Simulation summary

When an Y_Hf center in ferroelectric orthorhombic HfO₂ (25% Y) is calculated with r²SCAN+D3(BJ), the net magnetic moment of the simulation cell (spin only) is 1 μ_B and the largest single-site spin moment (m_max) is 0.273 μ_B. When a Ba_Rb center (site 2 of 2) in ordered Rb₀.₈K₀.₂H in #166 (1 in 12) is calculated with DFT-PBEsol (remark: doubtful), the net magnetic moment of the simulation cell (spin only) is 0.333 μ_B and the largest single-site spin moment (m_max) is 0.029 μ_B. We ran DFT-r2SCAN on Cl substituting for Te (site 1 of 3) in MgCd5Te6 in P-4m2 (1 in 12) (remark: doubtful) and found that its net magnetic moment of the simulation cell (spin only) is 0.259 μ_B and its largest single-site spin moment (m_max) is 0.019 μ_B. We ran DFT-PBEsol on a neutral V_Ge center (site 8 of 11) in ordered Ge₀.₆₈₇₅Si₀.₃₁₂₅ in #8 (48-atom cell) (remark: doubtful) and found that its net magnetic moment of the simulation cell (spin only) is 0.237 μ_B and its largest single-site spin moment (m_max) is 0.025 μ_B.